DFT results

At the DFT (PBEsol) level, TiZr2CrN4 in R3m shows a density of 6.828 g/cm³, a mean distance to the nearest neighbour of 2.156 Å, a lattice constant a of 3.108 Å, a lattice constant c of 29.50 Å and a mean distance from the Zr site to its 6 nearest neighbours of 2.245 Å.